Calculated properties

SnSi3Ge4 (P-43m) / DFT (PBEsol) / lattice constant a 5.676 Å
Cu3AgO2 (R-3m) / DFT (r2SCAN) / volume 14.1 Å³/atom